Simulation summary

Within DFT (r2SCAN), Ca2Pt3Si (P63/mmc, #194) is found to have a Ca 3d contribution to N(E_F) in states per eV per Ca atom of 0.30, a Pt 5d contribution to N(E_F) in states per eV per Pt atom of 0.30 and a Si 3p contribution to N(E_F) in states per eV per Si atom of 0.74.
Within DFT (r2SCAN), Cu3In (I4/mmm, #139) is found to have a Cu 3d contribution to N(E_F) in states per eV per Cu atom of 0.082, an In 5s contribution to N(E_F) in states per eV per In atom of 0.079 and an In 5p contribution to N(E_F) in states per eV per In atom of 0.44.
Sc2ZnGa8 (P4/mmm) was studied in DFT (r2SCAN), where its Sc 3d contribution to N(E_F) in states per eV per Sc atom equals 0.55, its Zn 3d contribution to N(E_F) in states per eV per Zn atom equals 0.023, its Ga 4s contribution to N(E_F) in states per eV per Ga atom equals 0.093 and its Ga 4p contribution to N(E_F) in states per eV per Ga atom equals 0.23.
Within DFT (r2SCAN), LaAg3Au (I4mm, #107) is found to have a La 5d contribution to N(E_F) in states per eV per La atom of 0.88, a La 4f contribution to N(E_F) in states per eV per La atom of 0.099, an Ag 4d contribution to N(E_F) in states per eV per Ag atom of 0.041 and an Au 5d contribution to N(E_F) in states per eV per Au atom of 0.055.
HfNbCu2Si4 (P4mm, #99) was studied in DFT (r2SCAN), where its Hf 5d contribution to N(E_F) in states per eV per Hf atom equals 0.33, its Nb 4d contribution to N(E_F) in states per eV per Nb atom equals 0.38, its Cu 3d contribution to N(E_F) in states per eV per Cu atom equals 0.043 and its Si 3p contribution to N(E_F) in states per eV per Si atom equals 0.11.
Fe4Ni15Pt (P4/mmm, #123) was studied in DFT (r2SCAN), where its Fe 3d contribution to N(E_F) in states per eV per Fe atom equals 0.28, its Ni 3d contribution to N(E_F) in states per eV per Ni atom equals 0.70 and its Pt 5d contribution to N(E_F) in states per eV per Pt atom equals 0.80.
Sc5Bi (Cmmm, #65) was studied in DFT (r2SCAN), where its Sc 3d contribution to N(E_F) in states per eV per Sc atom equals 0.92, its Bi 6s contribution to N(E_F) in states per eV per Bi atom equals 0.005 and its Bi 6p contribution to N(E_F) in states per eV per Bi atom equals 0.094.
sulphotsumoite (Bi3Te2S) was studied in r²SCAN+rVV10, where its Bi 6s contribution to N(E_F) in states per eV per Bi atom equals 0.002, its Bi 6p contribution to N(E_F) in states per eV per Bi atom equals 0.037, its Te 5s contribution to N(E_F) in states per eV per Te atom equals 0.006, its Te 5p contribution to N(E_F) in states per eV per Te atom equals 0.007 and its S 3p contribution to N(E_F) in states per eV per S atom equals 0.003.
Cs3In2Br7 (I4/mmm, #139) was studied in r²SCAN+rVV10, where its In 5s contribution to N(E_F) in states per eV per In atom equals 0.49, its In 5p contribution to N(E_F) in states per eV per In atom equals 0.085 and its Br 4p contribution to N(E_F) in states per eV per Br atom equals 0.11.
Within DFT (r2SCAN), YPt3Si (I4mm, #107) is found to have an Y 4d contribution to N(E_F) in states per eV per Y atom of 0.56, a Pt 5d contribution to N(E_F) in states per eV per Pt atom of 0.23 and a Si 3p contribution to N(E_F) in states per eV per Si atom of 0.31.
Within DFT (r2SCAN), Ca2RuCu3Ge4 (P-4m2, #115) is found to have a Ca 3d contribution to N(E_F) in states per eV per Ca atom of 0.35, a Ru 4d contribution to N(E_F) in states per eV per Ru atom of 1.37, a Cu 3d contribution to N(E_F) in states per eV per Cu atom of 0.16, a Ge 4s contribution to N(E_F) in states per eV per Ge atom of 0.059 and a Ge 4p contribution to N(E_F) in states per eV per Ge atom of 0.42.
Within DFT (r2SCAN), Ni5Pt6Al (C2/m) is found to have a Ni 3d contribution to N(E_F) in states per eV per Ni atom of 1.05, a Pt 5d contribution to N(E_F) in states per eV per Pt atom of 0.42 and an Al 3p contribution to N(E_F) in states per eV per Al atom of 0.17.